* YMnO2(BO3) (P3c1): r2SCAN+U formation energy per atom -2.80 eV per atom
* dibarium ferrite (Ama2): hybrid DFT (HSE06) net spin moment 0.00 μB per atom
* CaIrO4 (P2/c): hybrid DFT (HSE06) formation energy per atom -1.41 eV per atom
* MnFeAl (103) surface (P4/mmm): DFT (r2SCAN) work function φ 4.42 eV
* VCr3Mn (100) surface (Cmmm): DFT (r2SCAN) work function φ 4.64 eV
* lanthanum monofluoride (P321): r2SCAN+rVV10 formation energy per atom -3.00 eV per atom
* Zn3O (Pm), NM calculation: DFT (r2SCAN) formation energy per atom -0.79 eV per atom
* FeCo2Pd3 (P-3m1): DFT (r2SCAN) B_0 184 GPa
* Co7Ge (Cmcm): DFT (r2SCAN) largest atomic magnetic moment 1.97 μB, energy of the lowest non-ferromagnetic order relative to the ferromagnetic state 139 meV per magnetic atom
* Ba3La2Sb4 (R3): DFT (r2SCAN) formation energy per atom -1.32 eV per atom
* Os2VGe (Fm-3m): DFT (r2SCAN) net spin moment 0.25 μB per atom
* BiAl3O6 (P-3): r2SCAN+rVV10 theoretical smallest valence-to-conduction band separation at the same k-point 3.61 eV
* YTi4N5 (C2/m): DFT (r2SCAN) ρ 5.58 g/cm³, energy relative to competing phases 47 meV/atom, cohesion energy 6.58 eV per atom, DOS at the Fermi level 0.33 per eV per atom
* Mg3SnP2Se2 (Pmmm): r2SCAN+rVV10 theoretical smallest valence-to-conduction band separation at the same k-point 1.30 eV
* GeSb2S4 (R-3m): hybrid DFT (HSE06) theoretical bandgap 0.79 eV
* Sr3NiZn2Sb4 (R-3m): DFT (r2SCAN) formation energy per atom -0.56 eV per atom
* Al5O3N3 (Pmm2): AFQMC on cohesion (against r2SCAN) AFQMC correction to E_coh 0.01 eV per atom
* ZnGa2HfS6 (C2/m): r2SCAN+rVV10 theoretical bandgap 1.83 eV
* Pd5As3 (Cmc2_1): r2SCAN+rVV10 formation energy per atom -0.33 eV per atom
* Ba2(AsO4)F (Pbcm): DFT (r2SCAN) V/N 17.9 Å3/atom
* Co4NiIr5 (P2/c): DFT (r2SCAN) formation energy per atom 0.04 eV per atom
* Mn2FeReO6 (R3): r2SCAN+U B_0 160 GPa
* Fe2Ni2Ir (C2/m): DFT (r2SCAN) formation energy per atom -0.08 eV per atom
* Nb5Co3 (P4/mmm): DFT (r2SCAN) V/N 15.6 Å3/atom